Simulation summary

According to r2SCAN, Ba4Ga10Sn13 in I-43m has a minimum optical vibrational frequency of 33 cm^-1, a maximum zone-center phonon frequency without the nonanalytic correction of 211 cm^-1 and a ν(Ba) for oscillation in unison with its own images of 52 cm^-1.
According to r2SCAN+U, NbO$_{5}$V in P4/n, tetragonal (remark: without LO-TO splitting) has an ω$_{max}$(Γ) of 983 cm^-1.
According to PBEsol, Al$_{5}$CuTi$_{2}$ in P4/mmm, tetragonal has a ρ$_{calc}$ of 4.12 g cm⁻³, an energy relative to the most stable decomposition products of -13 meV atom⁻¹ and a Fermi-level density of states of 0.36 per eV per atom.
At the HSE06 level, AgCsIn$_{2}$Te$_{4}$ in P3$_{1}$21, trigonal shows a calculated bandgap energy of 1.1 eV.